DFT results

cubic InWRu2 (Fm-3m); DFT-r2SCAN (remark: the magnetic order is undecided); largest atomic moment 0.44 μB; magnetisation 0.00 T; size of the spin polarisation at Fermi level 0.0 %; lead of parallel spins over the best other order -1.3 meV per magnetic atom